Simulation summary

[GGA-PBE] bismuth antimonate (Cmmm, No. 65), +1.6% uniaxial strain along [010]: energy relative to the unstrained cell = 2.096 meV/atom, uniaxial stress, positive in tension = 3.055 GPa